r²SCAN+U predicts that Cr1 Fe3 O24 P6 Sn2 in R3 has a mh* (ab plane) of 17 m_0 and a hole effective mass along c of 3.5 m_0. r²SCAN+rVV10 predicts that Br8 Cs1 Li2 Os1 in P-1 has an absolute local spin moment on Os including SOC of 1.53 Bohr magnetons. r²SCAN shifted to the HSE06 gap gives O6 Sb1 Sc1 Ti1 in P-31c a refractive index at 589 nm (E ⊥ c) of 2.18 and a refractive index along the c axis at 589 nm of 2.06. r²SCAN+U gives F1 Mn1 O4 S1 in P-1 an average net Bader charge per Mn atom of 2.01 e, an average net Bader charge per S atom of 4.12 e, an average net Bader charge per O atom of -1.36 e and an average net Bader charge per F atom of -0.70 e. r²SCAN+rVV10 predicts that Ce1 K1 Se4 Si1 in P2_1 has a dNN(Si–Se) of 2.25 Å, a dNN(Ce–Se) of 2.99 Å and a dNN(K–Se) of 3.34 Å. r2SCAN predicts that Al5 Ga2 Sc4 in P2/m has a nearest-neighbour Ga–Ga distance of 2.56 Å, a dNN(Ga–Al) of 2.68 Å, a nearest-neighbour Al–Al distance of 2.73 Å and a dNN(Sc–Ga) of 2.84 Å. r2SCAN gives ScRhIrGa in Pmmm a ⟨V_Bader⟩(Sc) of 9.0 Å^3, a ⟨V_Bader⟩(Rh) of 17.9 Å^3, a ⟨V_Bader⟩(Ir) of 20.5 Å^3 and a ⟨V_Bader⟩(Ga) of 12.2 Å^3. r2SCAN gives Au2 La5 Sb1 in I4/mcm a ⟨V_Bader⟩(La) of 27.1 Å^3, a ⟨V_Bader⟩(Au) of 34.4 Å^3 and a ⟨V_Bader⟩(Sb) of 43.2 Å^3. r2SCAN gives In1 Sr5 in Cmmm a formation energy per atom of -0.1 eV/atom. r2SCAN predicts that the 121Sb Mössbauer spectrum of Sb1 Zr2 in P-62m has an average Mössbauer isomer shift (IS) referenced to InSb of 2.29 mm/s. r2SCAN predicts that Cu1 Gd1 O2 in P6_3/mmc has a compression modulus of 123 GPa. r2SCAN predicts that Ga1 Ni1 Pd1 Rh1 in F-43m has an electronic density of states at the Fermi level N(EF) of 0.97 per eV per atom. HSE06 gives Cu6 Nb1 Te8 V1 in P-42m a theoretical Eg (with SOC) of 1.24 eV. r2SCAN gives Ge1 Pt4 Sr2 Zn3 in P-4m2 a σ_abs/V for a small spherical nanoparticle in water at λ = 400–700 nm of 23 μm²/μm³ and a σ_abs/V for a small spherical nanoparticle in water at λ = 700–1350 nm of 4.8 μm²/μm³. r2SCAN gives Pd6GaAl in P4/mmm a plasma frequency ωp of 4.77 eV, an rms electron group velocity at EF of 4.08 ×10⁵ m/s, a resistivity–mean free path product (ρλ) of 10.2 ×10⁻¹⁶ Ω m², a minimum plasma energy ħω_p of 4.44 eV, a max. plasma freq. of 4.93 eV and a product of bulk resistivity and mean free path (ρ0λ) along the optimal axis of 9.84 ×10⁻¹⁶ Ω m². r²SCAN shifted to the HSE06 gap predicts that Be3 K2 Se4 in P2/c has an index of refraction for 589 nm light polarized perpendicular to the bc-plane of 2.18, a refractive index at 589 nm for light polarized along b of 2.24 and a refractive index along the c axis at 589 nm of 2.24. r²SCAN+U gives Np1 O5 Pu1 in C2/c a ⟨V_Bader⟩(Np) of 15.9 Å^3, a ⟨V_Bader⟩(Pu) of 15.6 Å^3 and a ⟨V_Bader⟩(O) of 16.2 Å^3. HSE06 predicts that Ba2 Ge1 in Fm-3m has a theoretical band gap of 0.3 eV. r²SCAN+rVV10 gives Ag2BiCl6 in P42/mnm a centroid of the occupied Cl 3p PDOS (EF = 0) of -2.63 eV. r2SCAN predicts that Cu2 In5 La4 in P2/m has an absorptive part of the interband relative permittivity at 3 eV of 11 and an absorptive part of the interband relative permittivity at 5 eV of 6.4. HSE06 predicts that Ag1 Br6 Na2 Rh1 in R3 has a theoretical minimum direct band gap of 2.44 eV and a theoretical Eg (with SOC) of 2.29 eV. r2SCAN gives Bi1 In2 La8 in C2/m a second-order elastic constant C11 of 69.7 GPa, a second-order elastic constant C12 of 31.1 GPa, a second-order elastic constant C13 of 23.2 GPa, a second-order elastic constant C22 of 50.3 GPa, a second-order elastic constant C23 of 19.2 GPa and a second-order elastic constant C33 of 69.9 GPa. r2SCAN gives Cu2 Ga1 Mg2 in Immm a second-order elastic constant C44 of 25.7 GPa, a second-order elastic constant C55 of 30.2 GPa and a second-order elastic constant C66 of 67.2 GPa. r²SCAN+rVV10 gives Cl8 K4 Tl3 in C2/m a cell volume per atom of 31 Å³ per atom. r²SCAN+rVV10 predicts that C18H36I20N4 in P-1 has an E_above_hull of 119 meV per atom, an atomisation energy per atom of 3.60 eV/atom, a mass per unit volume of 3.57 g/cm³ and an energy of formation including the spin-orbit interaction of -0.120 eV/atom. r2SCAN gives Hf2 Mg3 N6 Ti1 in C2/m a second-order elastic constant C46 of 39.6 GPa. r2SCAN predicts that In2 Mn1 Ti6 in P-62m has a ⟨μ_spin(Mn)⟩ within atomic spheres of 2.32 Bohr magnetons. r2SCAN predicts that In5 Pb3 in P4/mmm has a CIELAB lightness L* of 93, a colour parameter a* of 0.00, a yellowness (b*) of 1 and a CIELAB chroma C* of 1. r2SCAN gives Ba1 Rh3 Zn2 in P6/mmm (remark: metallic, and in good metals electrons carry most of the heat) a K/μ of 2.37, a speed of sound (longitudinal) of 4.58 km s⁻¹, a shear-wave speed cs of 2.38 km s⁻¹, an average acoustic velocity of 2.67 km s⁻¹, a Debye temperature θD of 303 K and a κ_min of 0.76 W/mK. r2SCAN predicts that Mg8 Zr1 in I4/mmm has a ⟨V_Bader⟩(Mg) of 17.0 Å^3 and a ⟨V_Bader⟩(Zr) of 64.3 Å^3. r2SCAN gives Sc2CSe in P63/mmc a partial DOS of Sc 3d states at EF per eV and Sc atom of 0.068, a partial DOS of C 2p states at EF per eV and C atom of 0.023 and a partial DOS of Se 4p states at EF per eV and Se atom of 0.038. r2SCAN gives Pt1 Ru1 Ti1 in Cm a ⟨V_Bader⟩(Ti) of 9.1 Å^3, a ⟨V_Bader⟩(Ru) of 15.8 Å^3 and a ⟨V_Bader⟩(Pt) of 19.1 Å^3.